DFT results

Formula  Space group  Case  Theory  Remark  Energy of the lowest plasmon for the best-conducting or the mean polarisation [eV]
scandium titanium nitride ScTiN₂  I4₁/amd  wavelength: 555, thickness: 200  PBEsol, for the best-conducting or the mean polarisation  above a zero of ε1 at 1.92 eV that is too damped to count  13.23
BaMg2RhH8  P-3m1  -  r2SCAN+rVV10, for the best-conducting or the mean polarisation  -  1.69
Y2C electride  R-3m  -  r2SCAN+rVV10, for the best-conducting or the mean polarisation  -  8.51
HfMoSi  F-43m  -  r2SCAN, for the best-conducting or the mean polarisation  -  15.86
potassium platinum boride KPtB  Cmce  -  r2SCAN, for the best-conducting or the mean polarisation  above a zero of ε1 at 0.97 eV that is too damped to count  6.27
Th2CdTe  Fm-3m  wavelength: 633, thickness: 10  PBEsol, for the best-conducting or the mean polarisation  -  13.94
ordered Mg₀.₁₂₅Zn₀.₈₇₅  P-6m2  -  r2SCAN, for the best-conducting or the mean polarisation  -  12.70
Li2PdPt  P-6m2  wavelength: 633, thickness: 10  PBE, for the best-conducting or the mean polarisation  -  7.69